Compound  Space group  System  Functional  Remark  Emission FWHM at room temperature for electron capture in charge state 0 [eV]
CaTiSiO5  C2/c  N on O's site, site 8f at 0.1 0.21 0.62  r2SCAN with HSE06 band edges  further charges may be stable  0.81